First-principles data

When the reaction GeH3CH3(g) → GeH2CH3* + H* (dissociative adsorption) at the two atoms of one dimer (bare Si and bare Si) on Si(001)-(2×1):H surface, apart from the reacting sites (lateral cell area of 2.36 nm²) is calculated with transition-state theory on RPBE//r2SCAN+rVV10 (remark: r2SCAN+rVV10 missed its lab check on barriers), the log10(rate/s⁻¹) per free site from the gas at 1 Torr, 400 °C is -1.2, the log10(rate/s⁻¹) per free site from the gas at 1 Torr, 600 °C is -0.5, the log10(rate/s⁻¹) per free site from the gas at 1 Torr, 800 °C is 0.0 and the log10(rate/s⁻¹) per free site from the gas at 1 Torr, 1000 °C is 0.4.

When the ligand transfer F* + SiCl2(CH3)2 → Cl* + SiFCl(CH3)2, which hands Cl to a top Si atom (originally bonded to 3 O and 1 F) on a-SiO2 with 4.1 F/nm² (A = 1.45 nm² per surface cell) is calculated with transition-state theory on HSE06-D3(BJ)//r2SCAN+rVV10 (remark: r2SCAN+rVV10 missed its lab check on barriers; one patch of a glass that a learned potential made), the log10(rate/s⁻¹) per free site, from the gas at 1 Torr and 150 °C is -16.3, the log10(rate/s⁻¹) per free site, from the gas at 1 Torr and 250 °C is -13.2, the log10(rate/s⁻¹) per free site, from the gas at 1 Torr and 350 °C is -11.0, the log10 of the surface reaction rate constant in s⁻¹ at 150 °C, from the adsorbed state is -11.6, the log10 of the surface reaction rate constant in s⁻¹ at 250 °C, from the adsorbed state is -7.2 and the log10 of the surface reaction rate constant in s⁻¹ at 350 °C, from the adsorbed state is -4.2.